First-principles data

Formula; System; Functional; Remark; Result
α-AlF3(01-12) with one added AlF3 unit; reaction Al(CO)* + 3 F* → AlF3(CO)(g) at the added Al atom (originally bonded to 5 F), 1.92 nm² cell; RPBE//r2SCAN+rVV10; "not checked against measurements; a state may be metastable"; energy change on desorption of the etch product 1.28 eV
fcc Au Σ9 (221)[1-10] symmetrical tilt grain boundary with Pb impurity; 1 solute atom per 0.77 nm²; r2SCAN; not checked against measurements; surface segregation energy from a substitutional site in bulk Au, solute left at its as-cleaved site (negative if bound) -1.23 eV
hydrogen interstitial (H_i) in a-In-Ga-Zn-O with In:Ga:Zn = 4:2:3; charge +1 (hydroxyl), O–Zn bond length 2.00 Å, O–In 2.18 and 2.36 Å, H to next O 1.68 Å; r2SCAN; "a learned potential made the glass; this method's wavenumbers just missed their lab check"; "harmonic vibrational frequency of the O-H stretch 3021 cm⁻¹; O–H bond distance 1.001 Å; net atomic charge of H from Bader analysis 0.61 e"
glassy Ga2O3; "Ga atom (neighbours O at 1.83, 1.83, 1.88 and 1.90 Å; nearest metal Ga at 2.99 Å; 2.45 Å from the defect) at interstitial H (charge 0; as unbonded H; nearest metals Ga at 2.4 Å, Ga at 2.4 Å, Ga at 2.5 Å, Ga at 2.7 Å and Ga at 3.0 Å)"; HSE06 on r2SCAN geometries; "a learned potential made the glass; this form is never the stable one in HSE06"; "s contribution to the local spin moment in the PAW sphere -0.003 electrons; on-site p spin magnetisation within the PAW radius -0.004 electrons; d contribution to the atomic spin moment inside the PAW sphere 0.001 electrons"
the CsCl-type RuAl(110) / about 10 Å of melt-quenched Ta2N / CsCl-type RuAl(110) junction; the lowest in energy of 3 small samples, listed from the bottom up, close-packed rows parallel; PBEsol; "the same calculation in r2SCAN missed its lab check; a learned potential made the glass; the film has at least partly crystallized"; "rigid work of separation at the weakest rigid cut 4.39 J m-2; relaxed W_sep, weakest rigid-cut plane 4.23 J m-2; rigid work of separation (between the lower RuAl and the Ta2N) 5.57 J/m²; rigid work of separation (between the Ta2N and the upper RuAl) 5.20 J/m²"
initially bare MgO(100), after replacing 8.5 O per nm² by 2 F each; reaction O(surface) + 2 HF(g) → 2 F(surface) + H2O(g), 1.41 nm² cell; HSE06//r2SCAN+rVV10; "not checked against measurements; a rebuilt layer, which a real surface needn't reach"; "ΔEr averaged over coverage from 0 to this value -2.20 eV; average ΔE of reaction over the coverage range from 5.7 per nm² to the present coverage -2.15 eV"
coherently strained Cu on Co(0001); -; PBEsol; the same calculation in r2SCAN+rVV10 missed its lab check on wetting; "ΔEf (ML 1) per atom vs. unstrained bulk metal, negative for wetting -0.14 eV; energy per atom to add ML 2, referenced to strain-free bulk metal -0.01 eV; energy per atom to add ML 3, referenced to strain-free bulk metal 0.01 eV; surface energy change Δγ at 1 ML, with the film metal referenced to its bulk -0.43 J m-2; energy released per atom on forming the first monolayer from free gas-phase atoms (positive if exothermic) 4.22 eV; energy per film atom to move the first monolayer from on top of the substrate to just below its top layer 0.47 eV"
amorphous InGaZnO4 (cooled at 3 K/ps); Ga atom (bonded to 5 O at 1.89 to 2.10 Å), defect-free, quenched sample 1; r2SCAN; "such values missed their lab check; a learned potential made the glass"; "NQCC C_Q for Ga-71 -11.3 MHz; quadrupolar asymmetry parameter ηQ 0.25"